Calculated properties

## an intermediate of the gas-phase protolysis TaI5 + (CH3)2NNH2 → Ta(CH3N(CH3)NH)I4 + HI, singlet, whose only reacting bonds are the old H-N and the new Ta-N
PW6B95-D3(BJ)//ωB97X-D3(BJ) results
remark: not checked against measurements
enthalpy minus the summed enthalpies of the isolated reactants, all at 298 K: -35.8 kJ mol⁻¹

## pre-reaction complex of the gas-phase protolysis W(NH$_{2}$)Cl$_{4}$ + NH$_{3}$ → W(NH$_{2}$)$_{2}$Cl$_{3}$ + HCl, doublet
PW6B95-D3(BJ)//ωB97X-D3(BJ) results
remark: not checked against measurements; strong spin-orbit coupling is left out
enthalpy minus the summed enthalpies of the isolated reactants, all at 298 K: -99.2 kJ mol⁻¹

## complex of Mo(C$_{2}$H$_{5}$)Cl$_{3}$ with Al(C$_{2}$H$_{5}$)$_{2}$Cl formed when MoCl$_{4}$ and Al(C$_{2}$H$_{5}$)$_{3}$ exchange ligands in the gas phase, triplet
ωB97M-V//ωB97X-D3(BJ) results
remark: not checked against measurements
enthalpy minus the summed enthalpies of the isolated reactants, all at 298 K: -190.4 kJ mol⁻¹

## product complex of the gas-phase ligand exchange Rh(acac)(cod) + Al(CH3)2Cl → Rh(cod)Cl + Al(acac)(CH3)2, singlet; acac: acetylacetonate, cod: 1,5-cyclooctadiene
ωB97M-V//ωB97X-D3(BJ) results
remark: not checked against measurements
enthalpy minus the summed enthalpies of the isolated reactants, all at 298 K: -151.8 kJ mol⁻¹

## reactant complex of the gas-phase protolysis TaHCp2(OH)2 + H2O → TaCp2(OH)3 + H2, singlet
r²SCAN-D4//ωB97X-D3(BJ) results
remark: not checked against measurements
enthalpy minus the summed enthalpies of the isolated reactants, all at 298 K: -34.3 kJ mol⁻¹

## the reactant complex of the gas-phase abstraction Nb(CH3O)5 + CH3 → Nb(CH3O)4(HCHO) + CH4, doublet
r²SCAN-D4//ωB97X-D3(BJ) results
remark: not checked against measurements
enthalpy minus the summed enthalpies of the isolated reactants, all at 298 K: -6.8 kJ mol⁻¹

## the product complex of the gas-phase ligand exchange Ir(CH3)F5 + Al(CH3)3 → Ir(CH3)2F4 + Al(CH3)2F, quartet
r²SCAN-D4//ωB97X-D3(BJ) results
remark: not checked against measurements; strong spin-orbit coupling is left out
enthalpy minus the summed enthalpies of the isolated reactants, all at 298 K: -410.2 kJ mol⁻¹

## an intermediate of the gas-phase ligand exchange Cu(dmap)2 + SiH2I2 → Cu(dmap)I + SiH2IOCH(CH2N(CH3)2)(CH3), doublet, with both the old and the new bonds; dmap: 1-dimethylamino-2-propoxide
ωB97M-V//ωB97X-D3(BJ) results
remark: not checked against measurements
enthalpy minus the summed enthalpies of the isolated reactants, all at 298 K: -74.8 kJ mol⁻¹

## pre-reaction complex of the gas-phase protolysis Nb(CH$_{3}$)$_{3}$Cl$_{2}$ + N$_{2}$H$_{4}$ → Nb(NH$_{2}$NH)(CH$_{3}$)$_{2}$Cl$_{2}$ + CH$_{4}$, singlet
ωB97M-V//ωB97X-D3(BJ) results
remark: not checked against measurements
enthalpy minus the summed enthalpies of the isolated reactants, all at 298 K: -62.0 kJ mol⁻¹

## the reactant complex of the gas-phase oxidative addition Cu(hfac) + N2H4 → Cu(hfac)(NH2)2, singlet; hfac: hexafluoroacetylacetonate
ωB97M-V//ωB97X-D3(BJ) results
remark: not checked against measurements
enthalpy minus the summed enthalpies of the isolated reactants, all at 298 K: -134.6 kJ mol⁻¹

## reactant complex of the gas-phase abstraction Ti(CH3)2Cp2 + Cl → Ti(CH2)(CH3)Cp2 + HCl, doublet
PW6B95-D3(BJ)//ωB97X-D3(BJ) results
remark: not checked against measurements
enthalpy minus the summed enthalpies of the isolated reactants, all at 298 K: -66.1 kJ mol⁻¹

## complex of SiBr$_{3}$CH$_{3}$ with In(CH$_{3}$)$_{2}$Br formed when SiBr$_{4}$ and In(CH$_{3}$)$_{3}$ exchange ligands in the gas phase, singlet
PW6B95-D3(BJ)//ωB97X-D3(BJ) results
remark: not checked against measurements
enthalpy minus the summed enthalpies of the isolated reactants, all at 298 K: -148.9 kJ mol⁻¹

## the reactant complex of the gas-phase ligand exchange MoI4 + SiCl4 → MoClI3 + SiCl3I, triplet
r²SCAN-D4//ωB97X-D3(BJ) results
remark: not checked against measurements
enthalpy minus the summed enthalpies of the isolated reactants, all at 298 K: -6.6 kJ mol⁻¹

## product complex of the gas-phase reaction Hf(MeCp)2(CH3)2 + Si(NH2)4 → Hf(MeCp)(CH3)2(NH2) + Si(NH2)3(cyclo[C(CH3)CHCHCHCH]), singlet; second reactant: a molecular model of an amino group; surface modeled: silicon nitride
PW6B95-D3(BJ)//ωB97X-D3(BJ) results
remark: not checked against measurements
enthalpy minus the summed enthalpies of the isolated reactants, all at 298 K: 83.8 kJ mol⁻¹

## reactant complex of the gas-phase abstraction Ru(cod)(CO)3 + OH → Ru(cyclo[CH2CH2CHCHCH2CHCHCH])(CO)3 + H2O, doublet; cod: 1,5-cyclooctadiene
PBE0-D3(BJ)//ωB97X-D3(BJ) results
remark: not checked against measurements
enthalpy minus the summed enthalpies of the isolated reactants, all at 298 K: -119.5 kJ mol⁻¹

## reactant complex of the gas-phase ligand exchange Ta((CH3)3CN)(N(CH3)2)3 + SiH2Cl2 → TaH((CH3)3CN)(N(CH3)2)2 + SiHCl2N(CH3)2, singlet
PW6B95-D3(BJ)//ωB97X-D3(BJ) results
remark: not checked against measurements
enthalpy minus the summed enthalpies of the isolated reactants, all at 298 K: -41.6 kJ mol⁻¹